According to DFT-HSE06, a Hf dopant on an Y site (Hf$_{\mathrm{Y}}$) in Sc$_2$Y in P$\bar{3}$m1, no. 164 (1 in 9) has a mean density of states in a window of roughly ±0.4 eV centred on E$_F$ of 1.276 states/eV per atom. At the DFT-r2SCAN level, MoTaSi in Ima2, no. 46 shows a heat of formation of -0.47 eV atom⁻¹.